hydroxylated monoclinic HfO₂(1̄11) surface (2.3 terminal OH/nm², 2.3 bridging OH/nm²), Ti atom (in C6H15O3Ti; bonded to 3 O, and to 2 O of the surface) of the adsorbed product of the step O-Ti(OiPr)3* + H2O → O-Ti(OH)(OiPr)2* + iPrOH (earlier: Ti(OiPr)4 binds at O-H and loses OiPr as iPrOH), coverage 0.76 per nm² by r2SCAN ΔSCF on r2SCAN+rVV10 geometries (remark: not checked against measurements; the product may have lower forms; less sure for a transition metal in a compound) → core-level Ti 2p3/2 binding-energy shift (relative to Ti bonded to 4 O in gaseous Ti(OiPr)4) 0.22 eV, initial-state part of the Ti 2p3/2 shift (relative to Ti bonded to 4 O in gaseous Ti(OiPr)4) 1.24 eV, final-state (screening) part of the Ti 2p3/2 shift (relative to Ti bonded to 4 O in gaseous Ti(OiPr)4) -1.02 eV
interstitial H near the interface of amorphous La2O3 on amorphous HfO2, 6.3 Å into the amorphous La2O3 from interface 2, bonded to 1 O at charge +1, bonded to 4 La at charge -1 by HISS (remark: one site in one model; its depth differs with its charge; the same calculation in HSE06 missed its lab check) → transition level above valence band of amorphous La2O3 (+1/-1) 3.68 eV